Simulation summary

Q: What does HSE give for ordered In0.6Al0.4P0.8Sb0.2 in R3m?
A: The E_f is -0.37 eV/atom.

Q: What does WC give for ordered Ba0.5Sr0.5WO4 in I-4?
A: The E_f is -2.66 eV/atom.